formula	symmetry	case	method	remark	number of unpaired electrons per defect of charge +1	number of unpaired electrons per defect of charge 0	number of unpaired electrons per defect of charge -1	number of unpaired electrons per defect of charge -2
BaSiF6	R-3m	Cr(Si) defect	r2SCAN with HSE06 band edges	Its formation energy is below zero at every Fermi level, so either the crystal takes up this defect in bulk, or a competing phase that would limit it isn't listed	1	2	3	4